Si0.5Ge0.5(100)(2×1) surface with one hydrogen atom bonded to each end of every dimer, O atom (in ClMoO2; bonded to Mo; one of 2 alike) of the adsorbed product of the step Si-H* + MoO2Cl2 → Si-MoO2Cl* + HCl, coverage 0.82 per nm² | r2SCAN+rVV10 (remark: one random arrangement of the alloy; the product may have lower forms) | bonded O–Mo distance: 1.69 Å | height h above the top non-H atom of the adsorbate-free slab: 1.7 Å
180° DW on (11-20) in wurtzite-type BN, the armchair inversion boundary, at +2% biaxial strain across the polar axis | PBEsol (remark: not checked against measurements) | domain wall energy per unit area: 854.9 mJ/m² | ΔP across the domain wall: 413.5 μC/cm²
alpha-quartz SiO2, arsenic–nitrogen complex (As_{Si}–N_{O}), charge +1, C1 symmetry, local vibrational mode: the only one, an asymmetric Si-N-As stretch, in a phonon gap | PBEsol at r2SCAN's lattice (remark: its lab check passed, but had no case like this) | ν_harm: 918 cm⁻¹
bare Ru(0001), (diisopropylamino)silane adsorbed on a full inhibitor layer of (dimethylamino)trimethylsilane (bound by SiMe3(NMe2) → SiC5H14N* + ½ H2; 1.9 per nm²), 1.57 nm² cell | optB88-vdW//r2SCAN+rVV10 (remark: not checked against measurements) | molecular adsorption energy, E(surface + molecule) − E(surface) − E(molecule): -0.69 eV